DFT results

3C-carborundum (+1.5% biaxial strain in the (001) plane) was studied in PBEsol, where its E(ε) − E(0) equals 6.002 meV atom⁻¹ and its mean in-plane stress σ_∥ (positive = tensile) equals 6.125 GPa. Within GFN1-xTB (tight binding), TiMoS2Se2 [P3m1] (+1.5% biaxial strain in the (0001) plane) (remark: doubtful: it relaxed to a cell whose proportions differ from the given one's by over 8%) is found to have an E(ε) − E(0) of 4.149 meV atom⁻¹ and a mean in-plane stress σ_∥ (positive = tensile) of 2.182 GPa. Within PET-MAD-S 1.6 (machine-learned potential), ReMoO6 [Cmmm] (-0.75% biaxial strain in the (100) plane) is found to have an E(ε) − E(0) of 2.343 meV atom⁻¹ and a mean in-plane stress σ_∥ (positive = tensile) of -3.465 GPa. Within PET-OMAD-S+D3(BJ) (machine-learned potential), ordered In0.5Al1.5O3 [R32] (-1% biaxial strain in the (0001) plane) is found to have an E(ε) − E(0) of 2.845 meV atom⁻¹ and a mean in-plane stress σ_∥ (positive = tensile) of -4.947 GPa. Within LDA, In5Bi3 [I4/mcm] (-3% uniaxial strain along [110]) (remark: doubtful) is found to have an E(ε) − E(0) of 3.599 meV atom⁻¹. tantalum monoarsenide [I4_1md] (+0.5% biaxial strain in the (001) plane) was studied in PBEsol, where its E(ε) − E(0) equals 0.675 meV atom⁻¹ and its mean in-plane stress σ_∥ (positive = tensile) equals 1.482 GPa. Within EAM (force field), TaMoCo4Ni2 [Amm2] (+1.6% biaxial strain in the (010) plane, other dimensions held) is found to have an E(ε) − E(0) of 7.560 meV atom⁻¹ and a mean in-plane stress σ_∥ (positive = tensile) of 5.935 GPa. ordered W0.5Mo0.5Te2 [P-3m1] (-0.75% biaxial strain in the (0001) plane) was studied in rev-vdW-DF2, where its E(ε) − E(0) equals 1.447 meV atom⁻¹ and its mean in-plane stress σ_∥ (positive = tensile) equals -1.174 GPa. Within PET-OMAD-S (machine-learned potential), hexagonal close-packed lutecium (-2.25% uniaxial strain along [0001], other dimensions held) is found to have an E(ε) − E(0) of 4.298 meV atom⁻¹ and a σ (uniaxial, tension positive) of -2.294 GPa. ordered Ga0.125Al0.875As [P-4m2] (+3% biaxial strain in the (001) plane) was studied in PBE, where its E(ε) − E(0) equals 13.24 meV atom⁻¹ and its mean in-plane stress σ_∥ (positive = tensile) equals 2.908 GPa. Within MACE-MPA-0 (machine-learned potential), tetragonal monostrontium ruthenate [I4/mcm] (-1.2% biaxial strain in the (001) plane) is found to have an E(ε) − E(0) of 1.979 meV atom⁻¹ and a mean in-plane stress σ_∥ (positive = tensile) of -2.138 GPa. V12AlSn3 [Pmmm] (+0.75% biaxial strain in the (100) plane) was studied in PBE, where its E(ε) − E(0) equals 0.375 meV atom⁻¹ and its mean in-plane stress σ_∥ (positive = tensile) equals 1.238 GPa. cubic barium titanium oxide [Pm-3m] (-1.2% uniaxial strain along [110]) was studied in rigid-ion Morse (force field), where its E(ε) − E(0) equals 1.375 meV atom⁻¹ and its σ (uniaxial, tension positive) equals -2.890 GPa. monoclinic LaTaO4 [P21/c] (+1% uniaxial strain along [010]) was studied in PET-OMAD-S (machine-learned potential), where its E(ε) − E(0) equals 1.328 meV atom⁻¹ and its σ (uniaxial, tension positive) equals 1.079 GPa. Within PBE, epsilon-silver vanadium oxide (-1.5% uniaxial strain along [001]) is found to have an E(ε) − E(0) of 0.623 meV atom⁻¹ and a σ (uniaxial, tension positive) of -0.871 GPa. Within SevenNet-l3i5 (machine-learned potential), ordered Sn0.5Ge0.5N [Ima2] (+1% biaxial strain in the (001) plane) is found to have an E(ε) − E(0) of 1.673 meV atom⁻¹ and a mean in-plane stress σ_∥ (positive = tensile) of 1.794 GPa.